DFT results

[HSE06-D3(BJ)//r2SCAN+rVV10] OH-terminated amorphous SiO₂ (4.1 OH nm⁻²), reaction O-H* + HfCp2Me2 → O-Hf(C5H5)2Me* + CH4 (HfCp2Me2 = bis(cyclopentadienyl)dimethylhafnium) at a full inhibitor layer of acetic acid (bound by AcOH + OH* → C2H3O2* + H2O; 3.4 per nm²), less one molecule per cell,, A = 1.45 nm² per cell (remark: not checked against measurements; one patch of a glass that a learned potential made; the slab has a lower form): apparent activation energy relative to the separated reactants = -0.08 eV, activation barrier relative to the adsorbed state = 0.77 eV, transition-state energy difference between the inhibited and uninhibited surfaces (inhibited − uninhibited, each at its best site) = 0.76 eV, ΔE, separated reactants → adsorbed products = -2.06 eV, reaction energy between isolated reactants and isolated products = -2.36 eV
[optB88-vdW//r2SCAN+rVV10] OH-terminated amorphous Al₂O₃ (7.2 OH nm⁻²), reaction O-[C2H6ClSi]* + MoCl5 → O-MoCl4* + [C2H6ClSi]Cl at a full inhibitor layer of dichlorodimethylsilane (bound by SiMe2Cl2 + H* → SiC2H6Cl* + HCl; 3.6 per nm²), less one molecule per cell,, A = 1.11 nm² per cell (remark: not checked against measurements; an unconfirmed saddle; one patch of a glass that a learned potential made; the slab has a lower form): apparent activation energy relative to the separated reactants = 0.58 eV, activation barrier relative to the adsorbed state = 1.46 eV